{"formula": "free-standing ZrO₂ slab (parent phase: monoclinic P21/c, orientation: (110), cation layers: 8)", "case": "after adsorption of 3 HCl per 39 Å² on each of the two surfaces", "xc": "r²SCAN on r²SCAN+rVV10 geometries", "remark": "not checked against measurements", "specific surface energy (mean of both faces, relative to the crystal and free HCl at 0 K) [J m-2]": -0.26, "excess energy over the bulk monoclinic (P21/c) polymorph and free HCl molecules at 0 K [meV per cation]": -79.0, "adsorption energy per HCl relative to the bare film (negative if favorable) [eV]": -1.407}
{"formula": "SiMe2Cl2 adsorbed on bare Cu(111)", "case": "coverage 1.14 per nm², reacted: split into SiC2H6Cl (on Cu) and Cl (on Cu), 1 Si-Cl bond opened", "xc": "r²SCAN+rVV10", "remark": "this method missed its lab check; other products may be lower", "reaction energy for chemisorption from the gas, with reaction at the surface (negative = exothermic) [eV]": -1.21}
{"formula": "metathesis reaction GeCl₄ + Al(CH₃)₃ → GeCl₃CH₃ + Al(CH₃)₂Cl in the gas phase", "xc": "ωB97M-V//ωB97X-D3(BJ)", "remark": "not checked against measurements", "298 K reaction enthalpy [kJ/mol]": -123.3, "molar Gibbs energy change on reaction at 100 °C and a pressure of 1 bar [kJ/mol]": -129.4, "molar Gibbs energy change on reaction at 200 °C and a pressure of 1 bar [kJ/mol]": -131.3, "molar Gibbs energy change on reaction at 300 °C and a pressure of 1 bar [kJ/mol]": -133.1, "molar Gibbs energy change on reaction at 400 °C and a pressure of 1 bar [kJ/mol]": -135.0}
{"formula": "interstitial F in a stack with an a-HfO₂ dielectric and Pt(111) top and bottom electrodes", "case": "1.9 Å from the outermost atomic plane of the electrode at interface 1, 9.9×10¹³ cm⁻²", "xc": "DFT (PBEsol)", "remark": "one site in one model; only metastable here; only its sign was checked against measurements", "change in n-type Schottky barrier height, ΔSBH_n (positive with rising EWF) [eV]": 0.06}
{"formula": "Al₂O₃ (amorphous, 7.2 surface F per nm²)", "case": "C atom (bonded to 3 H and Al; one of 2 alike) of intact adsorbed AlMe2Cl, surface concentration Γ = 0.90 nm⁻²", "xc": "HSE06 ΔSCF on r²SCAN+rVV10 geometries", "remark": "not checked against measurements; one small patch, and a learned potential made the glass; the surface is metastable, as it has a lower form; a bond of the surface opens", "shift in C 1s binding energy from that of C bonded to 3 H and Al in gas-phase dimethylaluminum chloride (DMAC) [eV]": -0.59}
{"formula": "amorphous indium zinc oxide with an atomic In:Zn ratio of 1:3", "case": "In atom (bonded to 5 O and 1 H; to 6 O without the defect; 1.85 Å from the defect) at an O vacancy holding two H (charge +2; as one H on metal and a hydroxyl; the missing O was bonded to 3 In and 1 Zn; nearest metals Zn at 2.1 Å, In at 2.1 Å, In at 2.2 Å, In at 2.7 Å and Zn at 2.8 Å)", "xc": "r2SCAN meta-GGA", "remark": "not checked against measurements; a learned potential made the glass; without the cell's charged background, about 0.2 eV higher per unit of positive charge; with the core hole its sign may differ", "In 1s binding energy shift in the initial-state approximation, relative to the In mean in the pristine film [eV]": 0.14, "initial-state In 1s core-level shift (CLS) from the same atom's binding energy in the pristine structure [eV]": 0.25}
{"formula": "the reaction Al(CH3)3* → Al(CH3)2* + CH3* on Al-terminated θ-CuAl2(001) precovered with 4.1 CH3 per nm²", "case": "1.46 nm² cell", "xc": "harmonic transition-state theory on r²SCAN+rVV10//rev-vdW-DF2", "remark": "the same calculation in rev-vdW-DF2 missed its lab check on clean surfaces' barriers; the saddle has no imaginary mode on a rigid slab; the surface itself rearranges; may be too fast, as any rise to the separated fragments isn't counted", "log10 of the reactive sticking probability at 300 °C, assuming no blocking by the layer": 0.0}
{"formula": "Ti(CH₂)(CH₃) on Si-terminated TiSi(210) (b < c < a setting)", "xc": "optB88-vdW//rev-vdW-DF2", "remark": "the same calculation in rev-vdW-DF2 missed its lab check", "formation energy referenced to solid Ti and gas-phase CH₄ and H₂ [eV]": 1.03}
{"formula": "a 2-atom Co cluster on bare GaN(10-10)", "case": "lowest form found, unreacted with the surface", "xc": "rev-vdW-DF2", "remark": "the same calculation in r2SCAN+rVV10 missed its lab check", "cluster binding energy per atom vs. separated adatoms on the surface (positive = bound) [eV]": 0.94, "detachment energy of one atom to an isolated adatom [eV]": 1.88, "formation energy per metal atom (reference: bulk metal) [eV]": 1.68, "binding energy per atom relative to free atoms (positive = bound) [eV]": 3.49}
{"formula": "interstitial H in non-crystalline In₂O₃", "case": "charge state -1, H forms a hydroxyl on an O with three In neighbours (2.21, 2.30, 2.37 Å), nearest other O 1.75 Å from H", "xc": "r2SCAN meta-GGA", "remark": "a learned potential made the glass; this method's wavenumbers just missed their lab check", "harmonic ν(O-H) [cm-1]": 3200, "O–H bond distance [Å]": 0.988, "net Bader charge of H [e]": 0.59}
{"formula": "gaseous ZrCl4(PMe3)", "case": "name: tetrachloro(trimethylphosphine)zirconium", "xc": "binary-encounter-Bethe (BEB) theory on Hartree-Fock orbitals with an ωB97M-V threshold", "remark": "not checked against measurements; Hartree-Fock's electronic state may differ from DFT's", "total electron-impact ionization cross section at 70 eV [Å²]": 27.1, "total electron-impact ionization cross section at 100 eV [Å²]": 26.2, "total electron-impact ionization cross section at 200 eV [Å²]": 20.5, "total electron-impact ionization cross section at 500 eV [Å²]": 11.8, "total electron-impact ionization cross section at 1000 eV [Å²]": 7.13}
{"formula": "step in which adsorbed CH₃CH and adsorbed O react to give adsorbed CH₃C and adsorbed OH on Ir(211)", "xc": "r²SCAN+rVV10//rev-vdW-DF2", "remark": "not checked against measurements", "ΔE of reaction with adsorbates at infinite separation [eV]": -0.36}